Calculated properties

Crystal	Symmetry	Case	Method	Remark	N(E) within ~0.2 eV of EF [states/eV per atom]
Heusler TiFe2Sn	Fm-3m	(110) surface, 10.5 Å film	revPBE	doubtful	0.920